DFT results

CuGa2AsTe2 (space group I-4m2) by the study of doping limits (r²SCAN+rVV10, against HSE06's band edges) -> p-type doping limit above the VBM -0.37 eV, n-type pinning energy below the CBM 0.39 eV
zinc-blende CdTe (space group F-43m, #216) by the study of doping limits (r²SCAN+rVV10, against HSE06's band edges) -> p-type doping limit above the VBM -0.25 eV, n-type pinning energy below the CBM -0.281 eV
Zn2BeO3 (space group Cmc21, #36) by the study of doping limits (r²SCAN, against HSE06's band edges) -> p-type doping limit above the VBM 0.40 eV, n-type pinning energy below the CBM -0.56 eV, lower of the n-type and p-type doping limits -0.56 eV
Cd4Te3O11(TeO3) (space group P-1, #2) by the study of doping limits (r²SCAN, against HSE06's band edges) -> p-type doping limit above the VBM 1.75 eV
Sr2Sn (space group Pnma, #62) by the study of doping limits (r²SCAN, against HSE06's band edges) -> p-type doping limit above the VBM -0.53 eV
SmScO3 (space group Ibca, #73) by the study of doping limits (r²SCAN, against HSE06's band edges) -> p-type doping limit above the VBM 0.81 eV, n-type pinning energy below the CBM 0.012 eV
Hg2BeTe3 (space group Cc) by the study of doping limits (r²SCAN+rVV10, against HSE06's band edges) -> p-type doping limit above the VBM -0.44 eV, n-type pinning energy below the CBM 0.321 eV
Sc3GaO6 (space group R-3) by the study of doping limits (r²SCAN, against HSE06's band edges) -> p-type doping limit above the VBM 0.97 eV
MgCd4O5 (space group R-3m) by the study of doping limits (r²SCAN, against HSE06's band edges) -> p-type doping limit above the VBM 0.64 eV, n-type pinning energy below the CBM -1.66 eV
GaAlN2 (space group Pna21) by the study of doping limits (r²SCAN, against HSE06's band edges) -> p-type doping limit above the VBM 0.28 eV, n-type pinning energy below the CBM -0.41 eV, higher of the two doping limits, each measured into the gap from its band edge 0.28 eV
Ag2S3 (space group Fdd2, #43) by the study of doping limits (r²SCAN, against HSE06's band edges) -> p-type doping limit above the VBM -0.41 eV
orthorhombic Y2Mo3O12 (space group Pbcn, #60) by the study of doping limits (r²SCAN, against HSE06's band edges) -> p-type doping limit above the VBM 1.75 eV
TiSnO4 (space group P-421m) by the study of doping limits (r²SCAN, against HSE06's band edges) -> p-type doping limit above the VBM 1.34 eV, n-type pinning energy below the CBM -0.12 eV, lower of the n-type and p-type doping limits -0.12 eV
Zn2GeTe4 (space group I-4, #82) by the study of doping limits (r²SCAN+rVV10, against HSE06's band edges) -> p-type doping limit above the VBM 0.03 eV, n-type pinning energy below the CBM -0.02 eV
CaTm2Ge4O12 (space group P4/nbm, #125) by the study of doping limits (r²SCAN, against HSE06's band edges) -> p-type doping limit above the VBM 2.63 eV, n-type pinning energy below the CBM 1.43 eV
Cu2ZnGeTeS3 (space group P1, #1) by the study of doping limits (r²SCAN, against HSE06's band edges) -> p-type doping limit above the VBM 0.10 eV, n-type pinning energy below the CBM 0.84 eV
Ti2SnO6 (space group P42/mnm, #136) by the study of doping limits (r²SCAN, against HSE06's band edges) -> p-type doping limit above the VBM 1.26 eV, n-type pinning energy below the CBM -0.03 eV, lower of the n-type and p-type doping limits -0.03 eV
Mg5SeS4 (space group R-3m) by the study of doping limits (r²SCAN+rVV10, against HSE06's band edges) -> p-type doping limit above the VBM -0.25 eV, n-type pinning energy below the CBM 0.04 eV, higher of the two doping limits, each measured into the gap from its band edge 0.04 eV
Ga3SiCN3 (space group P3m1, #156) by the study of doping limits (r²SCAN+rVV10, against HSE06's band edges) -> p-type doping limit above the VBM 1.98 eV, n-type pinning energy below the CBM 1.08 eV
BiAlO3 (space group Pcca, #54) by the study of doping limits (r²SCAN+rVV10, against HSE06's band edges) -> p-type doping limit above the VBM 1.00 eV
Cd4Te3Se (space group I-42m, #121) by the study of doping limits (r²SCAN+rVV10, against HSE06's band edges) -> p-type doping limit above the VBM -0.21 eV, n-type pinning energy below the CBM -0.46 eV
GaGeO3 (space group P-31m, #162) by the study of doping limits (r²SCAN, against HSE06's band edges) -> p-type doping limit above the VBM 2.26 eV
RbPbBr3 (space group Pnma, #62) by the study of doping limits (r²SCAN+rVV10, against HSE06's band edges) -> p-type doping limit above the VBM 0.02 eV
Cd2GeO4 (space group R-3, #148) by the study of doping limits (r²SCAN, against HSE06's band edges) -> p-type doping limit above the VBM 2.01 eV
Ag2CdSnSeS3 (space group Pc, #7) by the study of doping limits (r²SCAN+rVV10, against HSE06's band edges) -> p-type doping limit above the VBM 0.55 eV, n-type pinning energy below the CBM 0.136 eV
ScIn3S6 (space group I41/amd) by the study of doping limits (r²SCAN+rVV10, against HSE06's band edges) -> p-type doping limit above the VBM 0.93 eV, n-type pinning energy below the CBM -0.31 eV, higher of the two doping limits, each measured into the gap from its band edge 0.93 eV
monoclinic Y2O3 by the study of doping limits (r²SCAN, against HSE06's band edges) -> p-type doping limit above the VBM 0.99 eV
In2TeS (space group P-6m2, #187) by the study of doping limits (r²SCAN+rVV10, against HSE06's band edges) -> p-type doping limit above the VBM -0.31 eV
chalcopyrite CuAlSe2 by the study of doping limits (r²SCAN, against HSE06's band edges) -> p-type doping limit above the VBM -0.29 eV, n-type pinning energy below the CBM 1.14 eV, higher of the two doping limits, each measured into the gap from its band edge 1.14 eV
ScInTe3 (space group R3m, #160) by the study of doping limits (r²SCAN+rVV10, against HSE06's band edges) -> p-type doping limit above the VBM -0.25 eV, n-type pinning energy below the CBM 0.13 eV, lower of the n-type and p-type doping limits -0.25 eV
ZnBeGe2N4 (space group Pc, #7) by the study of doping limits (r²SCAN, against HSE06's band edges) -> p-type doping limit above the VBM 1.31 eV, n-type pinning energy below the CBM 0.89 eV, higher of the two doping limits, each measured into the gap from its band edge 1.31 eV
tetradymite-type Sb2Te2Se by the study of doping limits (r²SCAN+rVV10, against HSE06's band edges) -> p-type doping limit above the VBM -0.19 eV, n-type pinning energy below the CBM 0.10 eV